Computed values

r2SCAN gives P on Al's site in alpha-Al2O3 in R-3c (net spin 0 μB at charge 0 and 1 μB at charge -1) (remark: from an extrapolated curve; such values missed their lab check) a relaxation energy (charge -1, from the geometry of charge 0) of 3.39 eV and a Huang Rhys factor (charge -1, from the geometry of charge 0) of 70.
ωB97M-V/SMD//B3LYP-D4 predicts that the intermediate in the aqueous cleavage of the Si-O bond of Si(OH)2-O in the ring Si(OH)2O(Si(OH)2O)2 (a cluster model of strained SiO2) by water (helped by H3PO4) (3 further explicit waters, etchant at 1 mol/L, associative path; at this point: adduct) has a Si-O Wiberg bond order (bond to the leaving group) of 0.60, an intrinsic atomic orbital charge on the central Si of 1.90 e and an intrinsic atomic orbital charge on the leaving O of -1.03 e.
HSE06 gives a C vacancy near the interface of SiO2 on 4H-SiC(1-100) (5.6 Å into the 4H-SiC from interface 1, at a site bonded to 4 Si) (remark: one site in one model; not converged with the cell's size; an unsure charge correction; this method missed its lab check; includes rebonding) a mass-weighted displacement ΔQ between the charge states (0/-3) of 12.6 amu^½ Å.
transition-state theory on RPBE with r²SCAN+rVV10's prefactor predicts that a single Cu adatom on Ta(110) with 0.25 ML Sn substituted into the top layer (remark: not checked against measurements; the added element's arrangement is assumed) has a rate per path of hopping in the easiest direction (25 °C) of 2.5 s⁻¹, a rate per path of hopping in the easiest direction (100 °C) of 630 s⁻¹, a rate per path of hopping in the easiest direction (250 °C) of 330000 s⁻¹ and a rate per path of hopping in the easiest direction (400 °C) of 1.1e+07 s⁻¹.
r²SCAN ΔSCF predicts that a defect pair of P on the N site and interstitial Ga (P_N–Ga_i) in wurtzite gallium(III) nitride (charge +1, atom: P with 5 Ga at 2.24 to 2.32 Å, part of the defect) (remark: such values missed their lab check, which had only other elements) has a core-level P 2p binding-energy shift (relative to P on Ga's site at charge +2) of -5.20 eV, an initial-state part of the P 2p shift (relative to P on Ga's site at charge +2) of -4.62 eV and a final-state (screening) part of the P 2p shift (relative to P on Ga's site at charge +2) of -0.58 eV.
transition-state theory on HSE06-D3(BJ)//r²SCAN+rVV10 predicts that the reaction O-H* + Hf(NMe2)4 → O-Hf(NMe2)3* + HNMe2 (Hf(NMe2)4 = tetrakis(dimethylamido)hafnium) at a full inhibitor layer of 1,2,4-triazole (bound by triazole + OH* → C2H2N3* + H2O; 3.4 per nm²), less one molecule per cell, on amorphous SiO2 film surface with an areal OH density of 4.1/nm² (1.45 nm² periodic slab, gas held at 10 Pa) (remark: not checked against measurements; from a constrained structure, not a true saddle; one patch of a glass that a learned potential made; the slab has a lower form; with estimated vibrations) has a log10 of the reverse rate constant in s⁻¹ (250 °C) of 11.2 and a log10 of the reaction probability per collision (250 °C) of 0.0.
r2SCAN predicts that a Ga atom (bonded to 4 O and 1 H; to 4 O without the defect; 1.83 Å from the defect) at interstitial H (charge -1; as H on metal; nearest metals Zn at 1.6 Å, Ga at 1.8 Å, In at 3.0 Å, In at 3.2 Å and Zn at 3.3 Å) in amorphous In-Ga-Zn-O (In:Ga:Zn = 2:1:1) (remark: not checked against measurements; a learned potential made the glass; usually not the lowest form at this charge; without the cell's charged background, about 0.2 eV higher per unit of positive charge; with the core hole its sign may differ) has an initial-state Ga 1s binding-energy shift (relative to its element's mean in the defect-free film) of -0.23 eV and an initial-state Ga 1s binding-energy shift (relative to the same atom without the defect) of -0.04 eV.
PBEsol ΔSCF on r²SCAN+rVV10 geometries predicts that an N atom (in C6H16NSi; bonded to 2 C and Si) of reacted SiH3(NiPr2) (split into C6H16NSi (on Cu) and H (on Cu)) on clean Cu(111) surface (coverage 1.14 × 10¹⁴ cm⁻²) (remark: its lab check passed, but had no case like this; other products may be lower) has a core-level N 1s binding energy (from the Fermi level, calibrated to one measured line) of 398.00 eV.
r²SCAN-D4/SMD//B3LYP-D4 predicts that the aqueous cleavage of the Si-O bond of Si(NHSiH3)(OSiH3)(OH)-OSiH3 (a cluster model of silicon oxynitride) by HF2⁻ (3 further explicit waters, etchant at 1 mol/L, associative path) (remark: this method missed its lab check; in ωB97M-V/SMD it lies below a neighboring minimum, so is no barrier from that side; the vibrations don't confirm a saddle) has a Gibbs energy of the second transition state relative to the separated reactants (H transfer, 25 °C) of 21.6 kJ/mol.
DD-PBE0 on r²SCAN+rVV10 geometries gives Zr-substituted rutile TiO2 (1 Zr_Ti per 8-f.u. cell) (C2/m phase, (001) film, biaxial strain of 0%) (remark: not checked against measurements) a theoretical band gap of 3.23 eV.
r²SCAN with semicore states predicts that an O atom (bonded to 2 In, 1 Ga and 1 Zn at 1.92 to 2.28 Å) in amorphous In-Ga-Zn oxide (In:Ga:Zn = 2:2:1) (defect-free, quenched sample 1) (remark: such values missed their lab check; a learned potential made the glass) has a quadrupole coupling C_Q of ¹⁷O of 3.66 MHz.
scalar-relativistic r²SCAN gives an isolated system of two neutral silver atoms (screened-to-unscreened ratio of the internuclear potential, for the lowest state found) (remark: not checked against measurements) a screening function (0.8 Å apart) of 0.0151, a screening function (0.9 Å apart) of 0.0106, a screening function (1 Å apart) of 0.00757, a screening function (1.1 Å apart) of 0.00543, a screening function (1.2 Å apart) of 0.00388 and a screening function (1.3 Å apart) of 0.00275.
ωB97X-D3(BJ) gives gaseous TeBr3⁻ (singlet, anion of: tellurium tribromide) a shortest Te-Br distance (center to ligand) of 2.487 Å, a longest Te-Br distance (center to ligand) of 2.699 Å, a smallest Br-Te-Br angle of 91 degrees and a largest Br-Te-Br angle of 178 degrees.
PBEsol on rescaled r²SCAN geometries gives a free-standing 0.64 nm diameter [0001] nanowire of Ru in P63/mmc (10 atoms per repeat) a density of states at the Fermi level of 2.14 states/(eV atom).
r²SCAN with HSE06 band edges predicts that Ti on the Si site (Ti_Si) in sinoite (disilicon dinitride oxide) (dopant-favourable growth limit, (Δμ_Ti, Δμ_Si) = (-2.87, -1.69) eV with respect to the elements) (remark: not checked against measurements) has a formation energy with Fermi level at valence band top (charge 0) of 1.30 eV, a formation energy with Fermi level at valence band top (charge -1) of 5.96 eV, a formation energy with Fermi level at valence band top (charge -2) of 12.18 eV and a formation energy with Fermi level in mid gap of 1.30 eV.
r2SCAN predicts that hcp-Os symmetric tilt GB, GB plane (30-31), tilt axis [1-210] (remark: not checked against measurements) has a work of separation to the crystal's plain, relaxed faces of 5.51 J/m² and a work of cleaving the perfect crystal on the boundary's planes of 7.68 J/m².
r2SCAN predicts that Co_i diffusion in wurtzite aluminum nitride in P63mc (path: the lowest for long-range travel within one plane, charge +1) (remark: the supercell may bias an open shell's anisotropy; not checked against measurements) has a lowest principal value of the saddle's elastic dipole less the ground state's orientation average (positive if it expands the crystal) of 2.3 eV, a middle principal value of the saddle's elastic dipole less the ground state's orientation average (positive if it expands the crystal) of 3.4 eV and a highest principal value of the saddle's elastic dipole less the ground state's orientation average (positive if it expands the crystal) of 18.8 eV.
a collision-limit estimate on PBE0-D3(BJ) gives the gas-phase reaction AlCl3(PH3) → AlCl3 + PH3 (remark: not checked against measurements) a log10 of an upper bound on the high-pressure rate constant in s⁻¹ (200 °C) of 7.7, a log10 of an upper bound on the high-pressure rate constant in s⁻¹ (300 °C) of 9.4 and a log10 of an upper bound on the high-pressure rate constant in s⁻¹ (400 °C) of 10.5.
B2GP-PLYP-D3(BJ)//ωB97X-D3(BJ) gives the dissociative (e,2e) reaction of gas-phase AlF2Br leading to neutral AlFBr and the F⁺ ion (remark: not checked against measurements) a thermochemical threshold energy at 0 K of 23.90 eV.
optB88-vdW//rev-vdW-DF2 gives the reaction Ir(C2H4)2(acac)(g) + 3 (CH3)2NNH2(g) → Ir(s) + 3 CH3NCH2(g) + 2 C2H4(g) + 3 HCN(g) + 2 CO(g) + 13/2 H2(g) (acac: acetylacetonate) (remark: this method missed its lab check, putting depositions too far uphill) an electronic reaction energy of 7.95 eV, a reaction free energy with each gas at 1 bar (200 °C) of -2.78 eV, a reaction free energy with each gas at 1 bar (300 °C) of -4.60 eV and a reaction free energy with each gas at 1 bar (400 °C) of -6.43 eV.
rev-vdW-DF2 predicts that the surface reaction SiH2N(C(CH3)(NCH(CH3)2))(CH(CH3)2)(ads) → SiHN(C(CH3)(NCH(CH3)2))(CH(CH3)2)(ads) + H(ads) on CoSi2(110) with Co/Si termination (remark: not checked against measurements) has a reaction energy (each species adsorbed separately) of 0.03 eV.
binary-encounter-Bethe (BEB) theory on Hartree-Fock orbitals with an ωB97M-V threshold gives gaseous GaCl3(CO) (name: carbonyltrichlorogallium) (remark: not checked against measurements) an electron-impact ionization rate coefficient (Maxwellian electrons, kT = 2 eV) of 1.7e-16 m³/s, an electron-impact ionization rate coefficient (Maxwellian electrons, kT = 3 eV) of 1.8e-15 m³/s, an electron-impact ionization rate coefficient (Maxwellian electrons, kT = 5 eV) of 1.5e-14 m³/s and an electron-impact ionization rate coefficient (Maxwellian electrons, kT = 10 eV) of 8.7e-14 m³/s.
ωB97X-D3(BJ) predicts that the transition state of the gas-phase reaction CoCp(CO) + SiF(OH)(OSiH3)2 → CoH(OSiF(OSiH3)2)Cp(CO) (triplet path; second reactant: a molecular model of a silanol beside a fluoride; surface modeled: silica) has a H-O distance (breaking bond) of 1.55 Å, a H-O Mayer bond order (breaking bond) of 0.13, a Co-H distance (forming bond) of 1.48 Å, a Co-H Mayer bond order (forming bond) of 0.65, a Co-O distance (forming bond) of 1.97 Å and a Co-O Mayer bond order (forming bond) of 0.54.
r²SCAN+rVV10 predicts that wz-AlN:Be,Sn with 16.7% Be and 16.7% Sn as percentages of all cation sites (relaxed lattice parameters and positions (zero stress), one Al32Be8Sn8N48 SQS, no configurational averaging) (remark: not checked against measurements) has a lattice constant a of 3.128 Å and a lattice constant c of 5.022 Å.